Computed values

a-Ti48Al12N40, melt-quench model, fixed atomic positions / LDA + Kubo-Greenwood on PBEsol geometries (remark: the same calculation in r2SCAN missed its lab check on glasses; a learned potential made the glass) / residual resistivity 228 uOhm cm
W in Im-3m, randomly placed Pt atoms on W sites, 3.0 per 100 lattice sites, atoms at rest, averaged over directions / LDA + Kubo-Greenwood on PBEsol geometries / residual resistivity ρ_0 21.5 uOhm cm / residual resistivity per unit defect concentration 7.2 μΩ cm per % of sites
a-Ti36Al54N10, melt-quench model, fixed atomic positions / LDA + Kubo-Greenwood on PBEsol geometries (remark: the same calculation in r2SCAN missed its lab check on glasses; a learned potential made the glass) / residual resistivity 177 uOhm cm
RhAl in Pm-3m, no. 221, randomly distributed substitutional Ti on Al sites, c = 6.1/100 per lattice site, or 12% relative to Al sites only, static ions, directional average / r2SCAN + Kubo-Greenwood on PBEsol geometries (remark: the extrapolation to zero broadening is over 20% unsure) / residual resistivity ρ_0 72.6 uOhm cm / residual resistivity per unit defect concentration 12 μΩ cm per % of sites
Ta in Im-3m, no. 229, randomly distributed substitutional Ni on Ta sites, c = 3.0/100 per lattice site, no phonons, direction-averaged / r2SCAN + Kubo-Greenwood on PBEsol geometries / residual resistivity ρ_0 11.1 uOhm cm / residual resistivity per unit defect concentration 3.7 μΩ cm per % of sites
MoSi2 in I4/mmm, no. 139, randomly distributed substitutional Mo on Si sites, Mott two-current model, 3.2 in every 100 lattice sites, equivalent to 5% of Si sites, spins initialized ferromagnetically, lattice vibrations neglected, direction-averaged / PBEsol + Kubo-Greenwood (remark: spin mixing could raise it; the true value may be far higher, owing to localization; the host has few or slow carriers, so it may be off severalfold; relaxed without spin) / residual resistivity ρ_0 384 uOhm cm / residual resistivity per unit defect concentration 120 μΩ cm per % of sites
NiAl in Pm-3m, no. 221, randomly distributed substitutional Zn on Al sites, c = 11.8/100 per lattice site, or 24% relative to Al sites only, static ions, directional average / LDA + Kubo-Greenwood on PBEsol geometries / residual resistivity ρ_0 3.2 uOhm cm / residual resistivity per unit defect concentration 0.27 μΩ cm per % of sites
TiSi2 in Fddd, no. 70, randomly distributed substitutional V on Ti sites, c = 11.9/100 per lattice site, or 36% relative to Ti sites only, static ions, directional average / LDA + Kubo-Greenwood on PBEsol geometries (remark: the extrapolation to zero broadening is over 20% unsure) / residual resistivity ρ_0 38.5 uOhm cm / residual resistivity per unit defect concentration 3.2 μΩ cm per % of sites
CoSi2 in Fm-3m, no. 225, randomly distributed substitutional Ar on Co sites, c = 2.9/100 per lattice site, or 9% relative to Co sites only, static ions, directional average / LDA + Kubo-Greenwood on PBEsol geometries (remark: many defects may have changed form on relaxing) / residual resistivity ρ_0 88.9 uOhm cm / residual resistivity per unit defect concentration 31 μΩ cm per % of sites
Zr3Al in Pm-3m, antisite disorder, long-range order parameter 0.74, where 1 is ordered and 0 random, atoms at rest, averaged over directions / r2SCAN + Kubo-Greenwood on PBEsol geometries (remark: not checked against measurements) / residual resistivity ρ_0 122 uOhm cm
a-Ir72Ta18N10, melt-quench model, fixed atomic positions / LDA + Kubo-Greenwood on PBEsol geometries (remark: the same calculation in r2SCAN missed its lab check on glasses; a learned potential made the glass) / residual resistivity 128 uOhm cm
a-Mo48N12O40, melt-quench model, fixed atomic positions / LDA + Kubo-Greenwood on PBEsol geometries (remark: the same calculation in r2SCAN missed its lab check on glasses; the true value may be far higher, owing to localization; a learned potential made the glass) / residual resistivity 340 uOhm cm
NiSi2 in Fm-3m, randomly placed Co atoms on Ni sites, 12.1 per 100 lattice sites, or 36% of the Ni sites, atoms at rest, averaged over directions / r2SCAN + Kubo-Greenwood on PBEsol geometries (remark: the extrapolation to zero broadening is over 20% unsure; the cells have too few levels near the Fermi level for a sure extrapolation; unreliable and perhaps mostly an artifact, as the method gives even the perfect crystal a sizable resistivity; functionals differ widely on it) / residual resistivity ρ_0 3.0 uOhm cm / residual resistivity per unit defect concentration 0.25 μΩ cm per % of sites
Rh in Fm-3m, no. 225, randomly distributed substitutional Cu on Rh sites, c = 5.8/100 per lattice site, no phonons, direction-averaged / PBEsol + Kubo-Greenwood / residual resistivity ρ_0 14.3 uOhm cm / residual resistivity per unit defect concentration 2.5 μΩ cm per % of sites
CuAl2 in I4/mcm, no. 140, randomly distributed substitutional Sn on Al sites, c = 6.2/100 per lattice site, or 9% relative to Al sites only, static ions, directional average / PBEsol + Kubo-Greenwood (remark: may be somewhat high, as the method gives the perfect crystal a resistivity too) / residual resistivity ρ_0 3.5 uOhm cm / residual resistivity per unit defect concentration 0.57 μΩ cm per % of sites
Ru in P63/mmc, no. 194, randomly distributed substitutional F on Ru sites, c = 3.1/100 per lattice site, no phonons, direction-averaged / r2SCAN + Kubo-Greenwood on PBEsol geometries (remark: many defects may have changed form on relaxing) / residual resistivity ρ_0 24.9 uOhm cm / residual resistivity per unit defect concentration 8.0 μΩ cm per % of sites